Computed values

Q: What does HSE06 hybrid DFT give for ZrPt4Sn (F-43m)?
A: The ΔEf is -0.67 eV/atom.

Q: What does MS-B86bl give for Cd2Hg3Te5 (R3m)?
A: The calculated band-gap energy is 0.00 eV.

Task: estimate the PBEsol+SOC result for NiAl (R-3m).
Answer: electronic density of states near the Fermi level (within about 0.2 eV) 0.402 states/eV per atom

Q: What does MACE-MPA-0 (machine-learned potential) give for NiMoSi2 (Cm)?
A: The bulk elastic modulus is 169 GPa.